Computed values

The reaction Si3H8(g) + H* → SiH3* + Si2H6(g) (exchange with a surface group; the molecule's Si atom gives one of its own H atoms to the leaving group, and takes the surface's) at a surface Si atom on H-passivated Si(001)-(2×1) with −3.0% biaxial in-plane strain (surface supercell of 2.22 nm²) was studied in r2SCAN+rVV10 (remark: not checked against measurements; a higher saddle may lie on the way; a lower path may exist), where its activation barrier (from the adsorbed state) equals 1.92 eV, its transition-state energy (relative to the separated reactants) equals 1.54 eV, its reverse barrier (from the adsorbed products) equals 2.04 eV and its overall barrier (largest rise from any state to a later one, desorption included) equals 1.92 eV.
The ligand transfer F* + HCl → Cl* + HF, which hands Cl to a top Si atom (originally bonded to 3 O and 1 F) on F-covered amorphous SiO2 (4.1 F atoms/nm²) (cell area 1.45 nm²) was studied in rev-vdW-DF2//r2SCAN+rVV10 (remark: r2SCAN+rVV10 missed its lab check on barriers; one patch of a glass that a learned potential made), where its activation barrier (from the adsorbed state) equals 1.80 eV, its transition-state energy (relative to the separated reactants) equals 1.55 eV, its reverse barrier (from the adsorbed products) equals 1.27 eV and its overall barrier (largest rise from any state to a later one, desorption included) equals 1.80 eV.
The etch step (*Ge)(*GeH)(*Si)SiH + H2O(g) + H2O(g) → (*Ge)(*GeH)(*Si)Si(OH) + H2(g) + H2O(g) (H2O replacing H, with a second H2O as the proton's relay) on H-terminated Si0.5Ge0.5(100)-(2×1) surface with one H per dimer atom (bonded neighbors of one Si in the initial state: H (1.49 Å), Si (2.36 Å), Ge (2.40 Å), Ge (2.45 Å), lateral cell area 1.22 nm²) was studied in ωB97M-V//r2SCAN+rVV10 (remark: r2SCAN+rVV10 missed its lab check on barriers; one random arrangement of the alloy), where its activation barrier (from the adsorbed state) equals 1.46 eV, its transition-state energy (relative to the separated reactants) equals 0.78 eV, its reverse barrier (from the adsorbed products) equals 1.86 eV and its overall barrier (largest rise from any state to a later one, desorption included) equals 1.46 eV.
The reaction PhSH → SPh* + H* (by S-H scission, opening one of the surface's Si-N bonds; PhSH = benzenethiol) on a-Si3N4 surface bearing 4.3 NH2 groups and 4.3 NH groups per nm² (supercell area of 1.16 nm²) was studied in r2SCAN+rVV10 (remark: this method missed its lab check on barriers; a lower path may exist; its edge-sharing tetrahedra may be unusually reactive; one patch of a glass that a learned potential made; the slab has a lower form), where its activation barrier (from the adsorbed state) equals 0.72 eV and its transition-state energy (relative to the separated reactants) equals -0.10 eV.